1. tetragonal CuInMg$_{2}$Se$_{4}$ [No. 121], light: 638, lifetime: 1, gap: HSE06, bands: semilocal: AMSET (on r2SCAN's bands) electron mobility μ$_{n}$ in the solar cell 383.5 cm²/Vs, hole mobility μ$_{p}$ in the solar cell 13.9 cm²/Vs
2. tetragonal AsNdOZn [No. 129]: AMSET (on r2SCAN's bands) electron mobility μ$_{n}$ in the solar cell 120.6 cm²/Vs, hole mobility μ$_{p}$ in the solar cell 36.9 cm²/Vs
3. 15R-SZn: AMSET (on r2SCAN's bands) electron mobility μ$_{n}$ in the solar cell 294.3 cm²/Vs, hole mobility μ$_{p}$ in the solar cell 26.1 cm²/Vs
4. rhombohedral P$_{2}$Se$_{6}$Sn [No. 146]: AMSET (on r2SCAN's bands) electron mobility μ$_{n}$ in the solar cell 160.5 cm²/Vs, hole mobility μ$_{p}$ in the solar cell 19.7 cm²/Vs